Computed values

[PBEsol on HSE06 geometries] diamond cubic elemental silicon (space group Fd-3m, #227), interstitial Ru (Ru_i), charge +1, spin 1/2, about D2d symmetry, nucleus: Si with 4 Si at 2.35 Å, 5.95 Å from the atom with the most spin, mean of 4 alike (remark: the isotropic part lacks core polarization): isotropic ²⁹Si hyperfine coupling a = -6.44 MHz, axial ²⁹Si hyperfine coupling b (A∥ = a + 2b) = -0.87 MHz
[DD-PBE0 on HSE06 geometries] alpha-quartz silicon dioxide (space group P3221, #154), C atom occupying a Si lattice site complexed with an O-site vacancy (C_Si–V_O), charge -1, spin 1/2, about C1 symmetry, nucleus: Si with 4 O at 1.60 to 1.64 Å, 2.78 Å from the atom with the most spin (remark: the isotropic part lacks core polarization): isotropic ²⁹Si hyperfine coupling a = -54.0 MHz, axial ²⁹Si hyperfine coupling b (A∥ = a + 2b) = -3.45 MHz
[r²SCAN on HSE06 geometries] 4H-carborundum (space group P63mc, #186), O atom occupying a C lattice site complexed with a Si-site vacancy (O_C–V_Si), 4H polytype, charge 0, spin 1, on the hexagonal site of C and the quasi-cubic site of Si, about Cs symmetry, nucleus: Si with 4 C at 1.82 to 1.92 Å, 3.67 Å from the atom with the most spin (remark: the isotropic part lacks core polarization): isotropic ²⁹Si hyperfine coupling a = 10.4 MHz, axial ²⁹Si hyperfine coupling b (A∥ = a + 2b) = 0.05 MHz
[PBEsol on HSE06 geometries] beta-trisilicon tetranitride, Hf atom occupying a Si lattice site (Hf_Si), charge -1, spin 1/2, about Cs symmetry, nucleus: Si with 4 N at 1.72 to 1.74 Å, 4.6 Å from the atom with the most spin (remark: the isotropic part lacks core polarization): isotropic ²⁹Si hyperfine coupling a = -73.8 MHz, axial ²⁹Si hyperfine coupling b (A∥ = a + 2b) = -3.66 MHz
[PBEsol on HSE06 geometries] Si2N2O (space group Cmc21), Ti on Si's site, charge -1, spin 1/2, about C1 symmetry, nucleus: Si with 1 O at 1.64 Å and 3 N at 1.67 to 1.74 Å, 3.09 Å from the atom with the most spin (remark: the isotropic part lacks core polarization): isotropic ²⁹Si hyperfine coupling a = -45.7 MHz, axial ²⁹Si hyperfine coupling b (A∥ = a + 2b) = -1.87 MHz
[r²SCAN on HSE06 geometries] zinc-blende Si0.5Ge0.5, Ge-site vacancy (V_Ge), an ordered alloy, charge -1, spin 1/2, about Cs symmetry, nucleus: Si with 4 Ge at 2.40 to 2.43 Å, 4.14 Å from the atom with the most spin (remark: a lower, rearranged state exists; the state is in doubt; the ground state is unsure; the isotropic part lacks core polarization): isotropic ²⁹Si hyperfine coupling a = -30.3 MHz, axial ²⁹Si hyperfine coupling b (A∥ = a + 2b) = -4.80 MHz
[DD-PBE0 on HSE06 geometries] HfSiO4 (space group I41/amd), vacancy of O next to interstitial H, charge 0, spin 1/2, about Cs symmetry, nucleus: Si with 4 O at 1.62 Å, 7.27 Å from the atom with the most spin (remark: this charge is never the stable one; the isotropic part lacks core polarization): isotropic ²⁹Si hyperfine coupling a = -14.2 MHz, axial ²⁹Si hyperfine coupling b (A∥ = a + 2b) = -0.75 MHz